First-principles data

RPBE//rev-vdW-DF2 predicts that Al(CH3)3 adsorbed on the Mo(110) surface precovered with 5.3 × 10^14 Br atoms/cm² (supercell area of 1.12 nm²) (remark: the same calculation in rev-vdW-DF2 missed its lab check on clean surfaces; the layer rearranges into a higher form than its reference, and a lower one may exist; an adsorbed state may be short-lived) has an adsorption energy E_ads (negative = bound) of 0.65 eV and a change in adsorbate binding energy from the clean surface (positive = weakened, negative = strengthened) of 1.22 eV. binary-encounter-Bethe (BEB) theory on Hartree-Fock orbitals with an ωB97M-V threshold gives gaseous Hf(OiPr)2 (name: diisopropoxohafnium) (remark: not checked against measurements; Hartree-Fock's electronic state may differ from DFT's) an electron-impact ionisation rate coefficient for Maxwellian electrons at kT = 2 eV of 2.1e-15 m³/s, an electron-impact ionisation rate coefficient for Maxwellian electrons at kT = 3 eV of 9.3e-15 m³/s, an electron-impact ionisation rate coefficient for Maxwellian electrons at kT = 5 eV of 4.1e-14 m³/s and an electron-impact ionisation rate coefficient for Maxwellian electrons at kT = 10 eV of 1.8e-13 m³/s. rev-vdW-DF2//r²SCAN+rVV10 gives SF4 adsorbed on silicon (100)-(2×1) terminated with one H per dimer atom (molecularly adsorbed at 0.85 per nm²) (remark: not checked against measurements; at best metastable, as a reacted form is lower in r2SCAN+rVV10) an adsorption energy (negative if bound) of -0.25 eV. ωB97M-V//ωB97X-D3(BJ) gives gaseous Ru(CO)3(NMe3) (name: tricarbonyl(trimethylamine)ruthenium) a weight of C-centered 2p orbitals in the relaxed anion's excess-electron orbital of 32 %, a weight of Ru-centered 4d orbitals in the relaxed anion's excess-electron orbital of 29 %, a weight of O-centered 2p orbitals in the relaxed anion's excess-electron orbital of 13 %, a weight of C-centered 2s orbitals in the relaxed anion's excess-electron orbital of 10 %, a weight of the relaxed anion's excess-electron orbital outside the span of the occupied free-atom shells of 11 % and an RMS orbital radius of the additional electron in the relaxed negative ion of 2.1 Å. optB88-vdW//rev-vdW-DF2 predicts that adsorbed CHNH2 on ε-TaN(10-11) (N termination) (remark: the same calculation in rev-vdW-DF2 missed its lab check) has a formation energy E_f with respect to gaseous CH4, NH3 and H2 of -0.24 eV. scalar-relativistic r²SCAN predicts that an isolated neutral Al–Co atom pair (lowest-energy spin-unrestricted solution found) has an expectation value of the S² operator with the atoms 0.45 Å apart of 0.00, an expectation value of the S² operator with the atoms 0.5 Å apart of 0.00, an expectation value of the S² operator with the atoms 0.6 Å apart of 2.01, an expectation value of the S² operator with the atoms 0.7 Å apart of 2.01, an expectation value of the S² operator with the atoms 0.8 Å apart of 2.00 and an expectation value of the S² operator with the atoms 0.9 Å apart of 2.01. r²SCAN+rVV10 gives the reaction Si-C + H2O → Si-OH + H-C of one molecule with one Si-C bond in organosilicate glass (SiCOH) with 25% of its bridges as Si-CH2-Si (Si32C16O48H32 model) (one representative site, d(Si–C) = 1.86 Å, attacked Si bound to 2 O + 2 C, leaving C to 2 H + 2 Si, ∠Si–C–X = 108°, 110°, 118°) (remark: barely checked against measurements; the glass is a bond-switching model; probably about 0.2 eV too low, to judge by coupled cluster on molecules) an energy of the transition state with respect to the separated reactants (free molecule and glass) of 1.93 eV and an activation barrier ΔE‡ referenced to the molecule's most stable precursor state at the bond of 2.50 eV. r²SCAN+rVV10 predicts that an inhibitor layer of benzenethiol (bound by PhSH → C6H5* + S* + ½ H2) on clean Ru(0001) surface (surface cell area 1.57 nm²) (remark: this method missed its lab check on layers' densities and losses; the first product reacted further; this form may be reached only by further steps) has a saturation coverage, until sites run out or further molecules gain over 2.0 eV less than the first of 1.9 molecules per nm².